Computed values

Q: What does r2SCAN give for MoP₂ (molybdenum phosphide) (Cmc2₁)?
A: The imaginary dielectric function ε_2 (interband only) at 3 eV is 17 and the imaginary dielectric function ε_2 (interband only) at 5 eV is 21.

Q: What does r2SCAN give for CaCu5In7 (Imm2)?
A: The imaginary dielectric function ε_2 (interband only) at 3 eV is 12 and the imaginary dielectric function ε_2 (interband only) at 5 eV is 4.7.

Q: What does r2SCAN give for Cu2GeO3 (Imm2)?
A: The imaginary dielectric function ε_2 (interband only) at 0.5 eV is 2.0, the imaginary dielectric function ε_2 (interband only) at 0.75 eV is 1.5, the imaginary dielectric function ε_2 (interband only) at 1 eV is 1.3, the imaginary dielectric function ε_2 (interband only) at 1.25 eV is 1.3, the imaginary dielectric function ε_2 (interband only) at 1.5 eV is 1.4 and the imaginary dielectric function ε_2 (interband only) at 2 eV is 1.6.

Task: estimate the r2SCAN result for the Ba-Ag-In compound BaAg₄In₄ (P4₂/nmc).
Answer: imaginary dielectric function ε_2 (interband only) at 3 eV 8.5 and imaginary dielectric function ε_2 (interband only) at 5 eV 3.2

Q: What does r2SCAN give for the In-Ga-Sn compound InGa₆Sn₂ (C2/m)?
A: The imaginary dielectric function ε_2 (interband only) at 0.5 eV is 113, the imaginary dielectric function ε_2 (interband only) at 0.75 eV is 103, the imaginary dielectric function ε_2 (interband only) at 1 eV is 84, the imaginary dielectric function ε_2 (interband only) at 1.25 eV is 79, the imaginary dielectric function ε_2 (interband only) at 1.5 eV is 59 and the imaginary dielectric function ε_2 (interband only) at 2 eV is 34.

Task: estimate the r2SCAN result for the Sr-Sc-Zn compound SrScZn₁₇ (R3m).
Answer: imaginary dielectric function ε_2 (interband only) at 3 eV 19 and imaginary dielectric function ε_2 (interband only) at 5 eV 4.1

Q: What does r2SCAN give for the Y-Cu-Ga compound Y₃Cu₂Ga₇ (R3̄m)?
A: The imaginary dielectric function ε_2 (interband only) at 0.5 eV is 40, the imaginary dielectric function ε_2 (interband only) at 0.75 eV is 27, the imaginary dielectric function ε_2 (interband only) at 1 eV is 22, the imaginary dielectric function ε_2 (interband only) at 1.25 eV is 28, the imaginary dielectric function ε_2 (interband only) at 1.5 eV is 32 and the imaginary dielectric function ε_2 (interband only) at 2 eV is 33.

Task: estimate the r2SCAN result for the Ca-Ni-Cu compound Ca₃Ni₄Cu₂ (C2/m).
Answer: imaginary dielectric function ε_2 (interband only) at 0.5 eV 49, imaginary dielectric function ε_2 (interband only) at 0.75 eV 40, imaginary dielectric function ε_2 (interband only) at 1 eV 33, imaginary dielectric function ε_2 (interband only) at 1.25 eV 25, imaginary dielectric function ε_2 (interband only) at 1.5 eV 21 and imaginary dielectric function ε_2 (interband only) at 2 eV 13